Simulation summary

formula	case	functional	average Mo-Mo bond length to the surface before the kick [Å]	bond length d_Mo–F to the substrate before the impulse [Å]	bond length d_F–Mo to the substrate before the impulse [Å]	d(Mo-F) within the group, prior to the kick [Å]	total Bader charge of the group before recoil [e]	net atomic charge from Bader analysis of the Mo atom about to be kicked [e]
clean Mo(100) surface after addition of 7.6 F/nm²	recoil ejection of MoF from the surface, MoF kicked as a unit along the outward surface normal, shared ligands included, bound by 9 Mo-Mo, 1 Mo-F and 1 F-Mo bonds, Mo 1.52 Å below the topmost atom, 0.79 nm² supercell, T = 0 K	DFT (r2SCAN)	2.91	2.18	2.10	2.10	-0.08	0.56